* AlTlNAs (space group R3m): BEEF-vdW average DOS within approximately ±0.2 eV of the Fermi level 0.273 states/eV per atom
* Li7P (space group Fm-3m): BLYP average DOS within approximately ±0.2 eV of the Fermi level 0.400 states/eV per atom